tetragonal ErCuAs₂ (space group No. 129) was studied in r²SCAN (remark: 4f levels left out), where its calculated band-gap energy equals 0.00 eV.